First-principles data

We ran r2SCAN+U and HSE06 on rhombohedral AlCr2O6V [R3] and found that its electronic permittivity is 4.76, its ionic permittivity is 7.20, its refractive index is 2.18, its birefringence is 0.014, its reflectance below the gap is 0.138 and its electronic polarisability is 12.6 Å³ per formula unit.
When tetragonal AsBaGaIr2 [I4mm] is calculated with r²SCAN, the phonon energy below which half of the resistivity at 77 K lies is 9.1 meV.